{"formula": "hexagonal lanthanum(III) oxide", "sg": "P-3m1", "case": "Cr incorporated on the La sublattice, charge +1, spin 1, about C3v symmetry, nucleus: Cr with 4 O at 1.77 to 1.82 Å, part of the defect and with the most spin", "xc": "r2SCAN on HSE06 geometries", "remark": "transition-metal guests' couplings missed their lab check; the orbital term is left out, and may be large; in a test radical the isotropic part was over 25% off the all-electron value", "b(⁵³Cr) (hyperfine convention A∥ = a_iso + 2b) [MHz]": -10.8}
{"formula": "cubic boron monoarsenide", "sg": "F-43m", "case": "Ni incorporated on the B sublattice, N↑ − N↓ equivalent to 3 μB at q = 0 and 2 μB at q = -1", "xc": "r²SCAN", "remark": "such energies were too low in their lab check", "vertical PL energy, conduction band electron captured by the defect at q = 0 [eV]": 0.68, "vertical photoionization energy for electron emission from charge state -1 [eV]": 0.98, "Eem^vert (h⁺ capture, initial q = -1) [eV]": 0.40, "vertical optical ionization energy, hole to the valence band, initial charge state 0 [eV]": 0.70}
{"formula": "indium gallium zinc oxide", "sg": "P2/m", "case": "W incorporated on the In sublattice, Ga and Zn ordered in rows, charge +2, spin 1/2, on the In site with 6 O at a mean 2.19 Å, about Ci symmetry, nucleus: Ga with 5 O at 1.86 to 2.11 Å, 3.64 Å from the atom with the most spin, mean of 2 alike", "xc": "PBEsol on HSE06 geometries", "remark": "sensitive to the k-mesh", "CQ(⁶⁹Ga) [MHz]": 19.3, "net spin within the atom's Voronoi cell [electrons]": 0.002}
{"formula": "polar orthorhombic (Pca21) Hf0.5Zr0.5O2 with Y on 12.5% of the cation sites and F on 6.25% of the anion sites", "case": "stress-free, one quasi-random Hf14Zr14Y4O60F4 cell", "xc": "LDA", "remark": "not checked against measurements", "direction-averaged optical permittivity": 5.05}
{"formula": "amorphous oxide with a metal composition of In:Ga:Zn = 5:1:3", "case": "O atom (neighbours Ga at 1.81 Å (which has 4 O), In at 2.10 Å (5 O), In at 2.16 Å (6 O)), quenched structure 5, no defects, broadening of 1 eV, energy axis shifted so the ZnO peak matches experiment", "xc": "r2SCAN with a full core hole", "remark": "not checked against measurements; a learned potential made the glass", "O K-edge XAS peak cross-section (1st of 3 peaks) [Mb]": 0.96, "X-ray absorption cross-section σ at the 2nd of 3 O K-edge peaks [Mb]": 0.85, "O K-edge absorption cross section at the 3rd of 3 peaks [Mb]": 0.44}
{"formula": "a-InGaO (In:Ga = 1:5)", "case": "O atom (bonded to 1 In and 2 Ga; 2.85 Å from the defect) at interstitial H (charge -1; as a hydroxyl; nearest metals Ga at 2.5 Å, Ga at 2.6 Å, Ga at 2.8 Å, Ga at 3.0 Å and Ga at 3.2 Å)", "xc": "LAK on r2SCAN geometries", "remark": "such values missed their lab check; a learned potential made the glass; metals trap two of the electrons, and in HSE06 such forms are almost never as stable as charge +1; includes a lasting rearrangement of the glass", "C_Q(¹⁷O) [MHz]": 4.76}
{"formula": "gas-phase reaction Sn(CH3)4 + N2H4 → Sn(NH2NH)(CH3)3 + CH4", "xc": "CCSD(T)//ωB97X-D3(BJ)", "remark": "the same calculation in ωB97M-V missed its lab check on activation energies; its basis overbinds saddles with such heavy atoms, so the barrier is probably too low", "singlet TS enthalpy relative to isolated reactants (T = 298 K) [kJ/mol]": 165.3}
{"formula": "magnesium monoxide", "case": "Ti incorporated on the Mg sublattice next to B incorporated on the Mg sublattice, charge +3, Cs symmetry, local vibrational mode: the 4th highest of 4", "xc": "r²SCAN", "remark": "its lab check passed, but had no case like this", "harmonic wavenumber ν̃ [cm^-1]": 761, "harmonic LVM frequency for ¹⁰B instead of ¹¹B at the defect B site [cm^-1]": 783}
{"formula": "cubic yttrium(III) oxide", "sg": "Ia-3", "case": "Ge incorporated on the Y sublattice next to Ge incorporated on the Y sublattice, charge 0, on the Y site with 6 O at 2.25 to 2.33 Å and the Y site with 6 O at 2.28 Å, atom: O with 1 Ge at 1.77 Å and 2 Y at 2.38 to 2.47 Å, 1.8 Å from the defect", "xc": "r2SCAN ΔSCF", "remark": "such values missed their lab check", "O 1s core-level shift (CLS) referenced to the ideal bulk crystal [eV]": 0.47, "O 1s initial-state CLS vs. defect-free bulk [eV]": 0.49, "final-state contribution to the O 1s core-level shift relative to the perfect crystal [eV]": -0.02}
{"formula": "amorphous oxide with a metal composition of In:Ga:Zn = 1:1:2", "case": "Ga atom (bonded to 4 O; 3.99 Å from the defect) at interstitial H (charge -1; as a hydroxyl; nearest metals Zn at 2.4 Å, Zn at 2.4 Å, Zn at 2.5 Å, Zn at 2.8 Å and In at 2.9 Å)", "xc": "LAK on r2SCAN geometries", "remark": "such values missed their lab check; a learned potential made the glass; it may ionize in a larger cell; metals trap two of the electrons, and in HSE06 such forms are almost never as stable as charge +1; includes a lasting rearrangement of the glass", "gallium-71 quadrupolar coupling C_Q [MHz]": -11.3}
{"formula": "amorphous ZnSnO3 network", "case": "reaction Sn-O + H2 → Sn-H + H-O of one molecule with one Sn-O bond, at one typical 2 Å bond of the attacked SnO5 unit, leaving O shared by 2 Sn and 1 Zn, its other bonds at 126° and 132° to this one", "xc": "r2SCAN+rVV10", "remark": "not checked against measurements; a learned potential made the glass; the search is unsure in glasses with a metal", "pre-reaction complex (PRC) formation energy from the free gas molecule and the empty glass host [eV]": 0.36}
{"formula": "NH3-mediated Ge–Si bond hydrolysis in GeH(SiH3)(OH)–SiH3 (SiGe cluster model) in water", "case": "3 additional explicit H₂O, etchant at 1 mol L⁻¹, alternative pathway (direct, no adduct) rather than the lowest found", "xc": "r2SCAN-D4/SMD//B3LYP-D4", "remark": "this method missed its lab check; ωB97M-V's barriers for Ge and SiGe are far above those from measured etch rates", "Gibbs free energy barrier at 25 °C (largest rise from the reactants or any preceding minimum) [kJ/mol]": 117.5}
{"formula": "β-trisilicon tetranitride", "case": "B at an interstitial site", "xc": "r²SCAN", "Bader charge of the B atom in charge state -4 [e]": -2.55}
{"formula": "saturated AlN(10-10) with one Al–NH2 bond per topmost Al and one N–H bond per topmost N", "case": "band of the antisymmetric N-H stretch of weakly hydrogen-bonded NH2 bonded to Al (2 modes per cell) at the reacting site before the step N-H* + N-Hf(NH2)3* → (N)2Hf(NH2)2* + NH3 (earlier: HfCl4 binds at N-H and loses Cl as HCl, then NH3 replaces the grafted group's Cl with NH2, releasing HCl (three times)), A_cell = 0.9 nm²", "xc": "PBEsol", "remark": "another conformer than in r2SCAN+rVV10", "intensity-weighted mean harmonic frequency [cm^-1]": 3471}
{"formula": "gallium monophosphide", "case": "Ti incorporated on the Ga sublattice, N↑ − N↓ equivalent to 0 μB at q = +1 and 1 μB at q = 0", "xc": "HISS", "total mass-weighted distortion ΔQ (+1/0) [amu^½ Å]": 1.23, "largest single-atom relaxation between charge states +1 and 0 [angstrom]": 0.06}
{"formula": "Mg3CdTe4", "sg": "P-43m", "case": "Sc on Mg's site, an ordered alloy, with the pure elements as reservoirs", "xc": "rev-vdW-DF2 with HSE06 band edges", "remark": "not checked against measurements", "defect formation energy with EF halfway between the VBM and CBM [eV]": -0.17, "thermodynamically stable charge state at EF = E_VBM + Eg/2 [e]": 1}